Calculated properties

When iodine interstitial migration in TiSi2 in Cmcm (ground state I on an Si site with that Si atom ejected, highest saddle for diffusion in the (010) plane, I coordinated by 2 Ti and 8 Si, host Si relaxed off lattice sites) is calculated with DFT-r2SCAN, the lower I vibrational frequency ħω normal to the jump path in a rigid host lattice is 15 meV and the ħω of I (stiffer of two modes perpendicular to the path, fixed host) is 28 meV.